Simulation summary

rev-vdW-DF2 run on transition state for diffusion of O into the N-terminated ε-TaN(10-11) surface, O overlayer of 4.8 nm⁻² (4/cell), least-bound adatom between its lowest-energy sites at depth ≤ 2.15 Å and at 2.15–4.3 Å, the rest remaining on the surface (remark: the saddle leads to a state with a displaced host atom) finished: height h of O above the top atoms of the bare surface = -3.21 Å, distance from the oxygen atom to its nearest tantalum neighbor = 1.98 Å, distance from the oxygen atom to its nearest nitrogen neighbor = 2.30 Å, distance from O to its nearest O neighbor in the adlayer = 3.34 Å, Bader charge on O = -1.19 e
rev-vdW-DF2 run on transition state for O penetration into the Si-terminated IrSi(011) surface, axes b < a < c, the most weakly bound atom of an adsorbed layer of 10.2 O atoms/nm² (8 per cell), with the others left on the surface, between its most stable site on the surface and that up to 2.15 Å deep (remark: the layer reconstructs the surface, and other reconstructions may be lower; a whole plane shifted sideways, so it may depend on the slab's size; the highest saddle may be that of a move along the surface; the saddle leads to a state with a displaced host atom) finished: height h of O above the top atoms of the bare surface = 1.40 Å, distance from the oxygen atom to its nearest silicon neighbor = 1.68 Å, distance from O to its nearest O neighbor in the adlayer = 2.43 Å, Bader charge on O = -1.32 e
rev-vdW-DF2 run on Ir(111) with subsurface interstitial O, oxygen overlayer of 15.5 atoms/nm² (9 per cell), most loosely bound atom at its most stable interstitial site 2.15–4.3 Å deep, others left adsorbed finished: height h of O above the top atoms of the bare surface = -3.69 Å, distance from the oxygen atom to its nearest iridium neighbor = 1.95 Å, distance from O to its nearest O neighbor in the adlayer = 5.34 Å, Bader charge on O = -0.85 e
rev-vdW-DF2 run on the transition state for diffusion of O into the Si-terminated NbSi2(10-12) surface, 1.0 O atoms/nm², between its most stable site on the surface and that up to 2.15 Å deep (remark: the saddle leads to a state with a displaced host atom) finished: height h of O above the top atoms of the bare surface = -0.59 Å, distance from the oxygen atom to its nearest silicon neighbor = 1.67 Å, distance from the oxygen atom to its nearest niobium neighbor = 2.03 Å, Bader charge on O = -1.39 e